Calculated properties

Task: estimate the PET-MAD-S 1.6 (machine-learned potential) result for HfTi2C3 (space group P-3m1) (at 15 GPa).
Answer: volume per atom 12.2 Å3/atom

Task: estimate the DFT (PBEsol) result for Ca1 P1 Pd2 Si1 (space group I4mm, #107).
Answer: resistivity ρ at 300 K 24.7 μΩ·cm

Task: estimate the GAM result for B4 Mo3 Ti1 (space group Pmm2, #25).
Answer: mean density of states in a window of roughly ±0.2 eV centred on E_F 0.375 states/eV per atom

Task: estimate the r2SCAN meta-GGA result for Ga5NAs4 (space group Imm2).
Answer: length of lattice vector a 3.852 angstrom, lattice parameter b 19.36 angstrom, c-axis lattice parameter 5.375 angstrom, density 5.487 g/cm³ and mean nearest-neighbour (NN) spacing 2.259 angstrom

Q: What does r2SCAN meta-GGA give for Li2AcBSe2S2 (space group Fmm2)?
A: The electron effective mass is 0.43 m_0.

Task: estimate the r2SCAN meta-GGA result for Al2 B1 P3 (space group P3m1, #156) (-1.5% biaxial strain parallel to (0001)).
Answer: energy relative to the unstrained structure 5.395 meV per atom and mean in-plane stress σ_∥ (positive = tensile) -3.301 GPa

Task: estimate the SCAN result for TiRuAl5 (space group P4/mmm).
Answer: E_f -0.53 eV atom⁻¹

Q: What does DFT (PBEsol) give for PbSn2ZnS4 (space group Cm) (+3% biaxial strain in the (100) plane)?
A: The frequency of the lowest Γ-point optical mode (negative values denote imaginary frequencies) is 44.41 cm^-1.

Task: estimate the DFT-LDA result for Al1 As1 Ga1 In2 Sb3 (space group P1, #1) (remark: doubtful: it includes the strain energy of another functional's geometry).
Answer: energy relative to the composition-weighted average of In2GaAlAs4 and In2GaAlSb4 in their I-4 forms 10.50 meV per atom

Task: estimate the WC result for Sb3Te2 (space group R-3m) (remark: doubtful: it relaxed to a cell whose proportions differ from the given one's by over 8%).
Answer: volume per atom 31.0 Å3/atom

Q: What does r2SCAN+SOC give for Au1 Ba2 Pt1 (space group Amm2, #38)?
A: The volume per atom is 31.4 Å3/atom.

Q: What does rVV10 give for CdI2-type tin(IV) selenide (+1.5% [11-20] uniaxial strain)?
A: The energy relative to the unstrained structure is 1.373 meV per atom and the axial stress under uniaxial loading (tensile positive) is 1.065 GPa.